Simulation summary

Mo4SeTe7 in P3m1 was studied in HSE06@PBE, where its calculated smallest direct gap equals 1.052 eV.
In2GeHfO7 in Cm (+1.5% (001) biaxial strain) was studied in MACE-MPA-0 (machine-learned potential), where its E_strain equals 4.008 meV atom⁻¹ and its direction-averaged in-plane stress σip (positive for tension) equals 2.896 GPa.
Within PET-MAD-S 1.6 (machine-learned potential), InGa5As6 in Cm is found to have a heat of formation of -0.41 eV/atom.
In3AlSb2Bi2 in Cm was studied in PET-OMat-S (machine-learned potential), where its G_Hill equals 17.20 GPa and its Young's modulus E in the Hill approximation equals 44.28 GPa.
AlAs (+1.5% (001) biaxial strain) was studied in GFN1-xTB (tight binding), where its E_strain equals 2.111 meV atom⁻¹ and its direction-averaged in-plane stress σip (positive for tension) equals 1.033 GPa.
Within DFT (PBE), PtPd5Si3 in Amm2 (uniaxial [001] strain of +1.5%) is found to have a unit-cell parameter a of 3.556 Å, a b lattice parameter of 11.13 Å, a cell length c of 6.625 Å, a volumetric mass density of 10.28 g/cm3, a mean nearest-neighbor separation of 2.475 Å and a min. Pt–1NN distance of 2.408 Å.
Mg3CuZn2O6 in P3m1 was studied in DFT (PBEsol), where its largest atomic spin magnetic moment equals 0.314 Bohr magnetons.
LiNa2CuTe2 in P-6m2 was studied in DFT (PBEsol), where its wavenumber of the lowest-lying optical phonon at the Brillouin zone centre (negative if imaginary) equals 48.66 1/cm.
Bi5FeTi3O15 in Cm was studied in PBE+U, where its largest atomic spin magnetic moment equals 4.330 Bohr magnetons.
HfZrSe4 in Cmmm (at 4 GPa) was studied in AM05, where its volume equals 24.5 Å³/atom.
Within rev-vdW-DF2, MoBiF in P-6m2 is found to have a volume of 19.5 Å³/atom.
Within DFT (PBEsol), a two-dimensional crystal of BiSbSe3 (remark: doubtful) is found to have a direction-averaged hole mass mh (harmonic mean) of 0.575 m0.